Relaxed structures from a DFT study of these cases:
- cleavage on the (11-20) plane of ZrB2 (P6/mmm); AlB2-type structure
- the (11-20) surface of ZrB2 (P6/mmm); AlB2-type structure

They can include metastable forms, forms that only their symmetry keeps from distorting, and reference structures, such as a clean host or a free molecule. Many lattices were held, and may come from another functional. Learned potentials proposed many of the starting structures, and made any amorphous part.

A slab (20 B and 10 Zr atoms), relaxed in r2SCAN with the first 6 atoms held:
30
Lattice="3.5515 0 0 0 5.4865 0 0 0 26.8" pbc="T T F"
Zr 0 0 12.585
B 1.776 1.829 12.585
B 1.776 3.658 12.585
B 1.776 0.915 14.169
Zr 0 2.744 14.169
B 1.776 4.572 14.169
Zr 0 0 6.175
B 1.776 1.889 6.338
B 1.776 3.598 6.338
B 1.776 0.9 7.801
Zr 0 2.744 7.805
B 1.776 4.587 7.801
Zr 0 0 9.412
B 1.776 1.826 9.417
B 1.776 3.661 9.417
B 1.776 0.915 10.995
Zr 0 2.744 11.017
B 1.776 4.572 10.995
Zr 0 0 15.737
B 1.776 1.829 15.759
B 1.776 3.658 15.759
B 1.776 0.917 17.337
Zr 0 2.744 17.342
B 1.776 4.57 17.337
Zr 0 0 18.949
B 1.776 1.844 18.953
B 1.776 3.643 18.953
B 1.776 0.854 20.416
B 1.776 4.633 20.416
Zr 0 2.744 20.579

A slab (40 B and 20 Zr atoms), relaxed in r2SCAN with the first 12 atoms held:
60
Lattice="0 5.4865 0 -7.1029 0 0 0 0 26.8" pbc="T T F"
Zr -3.551 0 12.585
Zr 0 0 12.585
B -5.327 1.829 12.585
B -1.776 1.829 12.585
B -5.327 3.658 12.585
B -1.776 3.658 12.585
B -5.327 0.914 14.169
B -1.776 0.914 14.169
Zr -3.551 2.743 14.169
Zr 0 2.743 14.169
B -5.327 4.572 14.169
B -1.776 4.572 14.169
Zr -3.551 0 6.169
Zr 0 0 6.169
B -5.327 1.889 6.332
B -1.776 1.889 6.332
B -5.327 3.597 6.332
B -1.776 3.597 6.332
B -5.327 0.9 7.795
B -1.776 0.9 7.795
Zr -3.551 2.743 7.799
Zr 0 2.743 7.799
B -5.327 4.586 7.795
B -1.776 4.586 7.795
Zr -3.551 0 9.407
Zr 0 0 9.407
B -5.327 1.825 9.413
B -1.776 1.825 9.413
B -5.327 3.662 9.413
B -1.776 3.662 9.413
B -5.327 0.916 10.993
B -1.776 0.916 10.993
Zr -3.551 2.743 11.014
Zr 0 2.743 11.014
B -5.327 4.571 10.993
B -1.776 4.571 10.993
Zr -3.551 0 15.74
Zr 0 0 15.74
B -5.327 1.827 15.762
B -1.776 1.827 15.762
B -5.327 3.659 15.762
B -1.776 3.659 15.762
B -5.327 0.918 17.342
B -1.776 0.918 17.342
Zr -3.551 2.743 17.347
Zr 0 2.743 17.347
B -5.327 4.568 17.342
B -1.776 4.568 17.342
Zr -3.551 0 18.955
Zr 0 0 18.955
B -5.327 1.843 18.959
B -1.776 1.843 18.959
B -5.327 3.643 18.959
B -1.776 3.643 18.959
B -5.327 0.854 20.423
B -1.776 0.854 20.423
B -5.327 4.632 20.423
B -1.776 4.632 20.423
Zr -3.551 2.743 20.586
Zr 0 2.743 20.586

A slab (40 B and 20 Zr atoms), relaxed in r2SCAN with the first 18 atoms held:
60
Lattice="0 5.4865 0 -7.1029 0 0 0 0 28.3" pbc="T T F"
Zr -3.551 0 12.585
Zr 0 0 12.585
B -5.327 1.829 12.585
B -1.776 1.829 12.585
B -5.327 3.658 12.585
B -1.776 3.658 12.585
B -5.327 0.914 14.169
B -1.776 0.914 14.169
Zr -3.551 2.743 14.169
Zr 0 2.743 14.169
B -5.327 4.572 14.169
B -1.776 4.572 14.169
Zr -3.551 0 15.753
Zr 0 0 15.753
B -5.327 1.829 15.753
B -1.776 1.829 15.753
B -5.327 3.658 15.753
B -1.776 3.658 15.753
Zr -3.403 0 6.285
Zr -0.15 0 6.286
B -1.779 1.853 6.332
B -1.779 3.633 6.332
B -5.329 0.883 7.798
Zr -7.101 2.743 7.8
Zr -3.556 2.743 7.799
B -5.329 4.603 7.798
B -1.776 0.904 7.864
B -1.776 4.582 7.864
Zr -7.1 0 9.414
Zr -3.556 0 9.417
B -5.328 1.835 9.393
B -1.776 1.831 9.426
B -5.328 3.652 9.393
B -1.776 3.655 9.426
B -5.327 0.915 10.996
B -1.777 0.916 11.01
Zr -7.098 2.743 10.999
Zr -3.558 2.743 10.997
B -5.327 4.572 10.996
B -1.777 4.57 11.01
B -5.33 0.92 17.327
B -1.773 0.919 17.329
Zr 0 2.743 17.335
B -5.33 4.566 17.327
B -1.773 4.567 17.329
Zr -3.551 2.743 17.365
Zr -3.55 0 18.928
Zr 0 0 18.921
B -5.337 1.844 18.937
B -1.764 1.844 18.937
B -5.337 3.642 18.937
B -1.764 3.642 18.937
B -5.262 0.901 20.428
B -1.839 0.901 20.429
B -5.262 4.585 20.428
B -1.839 4.585 20.429
Zr -3.55 2.743 20.523
Zr 0 2.743 20.594
B -6.303 0 21.377
B -0.799 0 21.377
